formula; space group; system; theory; average effective mass of holes in HSE06 neglecting spin–orbit interaction [m0]
AuSiP; R3m; carriers: holes; HSE06 without spin-orbit coupling, averaged at 300 K, over all directions; 0.31
GaInS3; P61; carriers: holes; HSE06 without spin-orbit coupling, averaged at 300 K, over all directions; 2.91